Simulation summary

formula, case, method, remark, result
5-layer-thick MoS2 film stacked AbA-CaC-AcA-CbC-BcB, "sites labeled bottom to top, uppercase for anions and lowercase for cations", r2SCAN+rVV10, not checked against measurements, mean electrostatic potential at layer 2's atoms minus layer 1's (from the bottom) 61.8 mV; electron transfer upward from layer 1 to layer 2 -1.79 ×10¹² cm⁻²; mean electrostatic potential at layer 3's atoms minus layer 2's (from the bottom) 0.3 mV; electron transfer upward from layer 2 to layer 3 0.00 ×10¹² cm⁻²; mean electrostatic potential at layer 4's atoms minus layer 3's (from the bottom) -55.9 mV; electron transfer upward from layer 3 to layer 4 1.77 ×10¹² cm⁻²
a 5-layer stack of WSe2 in AbA CaC BcB CaC AbA stacking, "sites lettered from the bottom, anions in capitals", r2SCAN+rVV10, not checked against measurements, mean electrostatic potential at layer 2's atoms minus layer 1's (from the bottom) 54.7 mV; electron transfer upward from layer 1 to layer 2 -1.50 ×10¹² cm⁻²; mean electrostatic potential at layer 3's atoms minus layer 2's (from the bottom) 48.1 mV; electron transfer upward from layer 2 to layer 3 -1.47 ×10¹² cm⁻²; mean electrostatic potential at layer 4's atoms minus layer 3's (from the bottom) -48.1 mV; electron transfer upward from layer 3 to layer 4 1.47 ×10¹² cm⁻²
a 5-layer stack of WS2 in AbA BcB AbA CaC AcA stacking, "sites lettered from the bottom, anions in capitals", rev-vdW-DF2, not checked against measurements, mean electrostatic potential at layer 2's atoms minus layer 1's (from the bottom) -51.5 mV; mean electrostatic potential at layer 3's atoms minus layer 2's (from the bottom) 60.4 mV; mean electrostatic potential at layer 4's atoms minus layer 3's (from the bottom) 60.5 mV; mean electrostatic potential at layer 5's atoms minus layer 4's (from the bottom) -8.3 mV
5-layer stack of BN in Ab Bc Ca Ac Cb stacking, "sites labeled bottom to top, uppercase for anions and lowercase for cations", rev-vdW-DF2 with spin-orbit coupling, not checked against measurements, mean electrostatic potential at layer 2's atoms minus layer 1's (from the bottom) 163.0 mV; mean electrostatic potential at layer 3's atoms minus layer 2's (from the bottom) 141.0 mV; mean electrostatic potential at layer 4's atoms minus layer 3's (from the bottom) 5.1 mV; mean electrostatic potential at layer 5's atoms minus layer 4's (from the bottom) 105.0 mV
vdW stack of 6 MoSe2 monolayers in AbA/BcB/CaC/AbA/BcB/CaC registry, "sites labeled bottom to top, uppercase for anions and lowercase for cations", rev-vdW-DF2, not checked against measurements, mean electrostatic potential at layer 2's atoms minus layer 1's (from the bottom) -43.6 mV; mean electrostatic potential at layer 3's atoms minus layer 2's (from the bottom) -54.9 mV; mean electrostatic potential at layer 4's atoms minus layer 3's (from the bottom) -54.7 mV; mean electrostatic potential at layer 5's atoms minus layer 4's (from the bottom) -54.8 mV; mean electrostatic potential at layer 6's atoms minus layer 5's (from the bottom) -63.4 mV